* Ba2SrNb3O9 [P-3m1], on the lattice of Ba2SrTi3O9: PBE density of states within about 0.4 eV of the Fermi level 0.229 states/eV per atom